Simulation summary

HSE06 on r2SCAN geometries gives an O atom (bonded to 1 In and 2 Ga; 1.96 Å from the defect) at an O vacancy holding two H (charge +2; as one H on metal and a hydroxyl; the missing O was bonded to 1 In and 2 Ga; nearest metals Ga at 1.9 Å, Ga at 2.1 Å, In at 2.3 Å, Zn at 2.9 Å and Zn at 3.1 Å) in InGaZnO₄ (amorphous) (remark: such values missed their lab check; a learned potential made the glass; includes a lasting rearrangement of the glass) a ¹⁷O quadrupole coupling constant (C_Q) of 5.30 MHz.